DFT results

Q: What does r2SCAN meta-GGA give for NaBaAlWO6 [P42/mmc]?
A: The K0 is 180 GPa.

Task: estimate the r2SCAN meta-GGA result for Fe3Pt8Al [P2/m].
Answer: magnetic moment 0.00 Bohr magnetons per atom